Calculated properties

Q: What does r²SCAN give for Ba2AgIn4Ga3 (space group P-4m2)?
A: The reflectance at 450 nm is 60 %, the reflectance at 550 nm is 58 %, the reflectance at 633 nm is 61 % and the reflectance at 650 nm is 62 %.

Q: What does r²SCAN give for Zr5Sb4 (space group P6_3/mcm)?
A: The bulk modulus B_0 is 113 GPa.